Calculated properties

- Ag₂MgGeSe₄ (I-4): fully quasi-harmonic phonons in HSE06 (with r²SCAN's k-mesh correction) mean linear thermal expansivity at T = 300 K from fully quasi-harmonic HSE06 phonons 8.3 10⁻⁶/K